First-principles data

Al3 Cu4 (space group R3, No. 146) by optPBE-vdW (remark: doubtful: it includes the strain energy of another functional's geometry) => relative energy vs. the Immm polymorph 30.31 meV atom⁻¹